Calculated properties

| Crystal | Space group | System | Functional | Density of states within about 0.2 eV of the Fermi level [states/eV per atom] |
|---|---|---|---|---|
| Ru7Ag | Fmm2 | on the lattice of Co7Ag | mBEEF | 0.771 |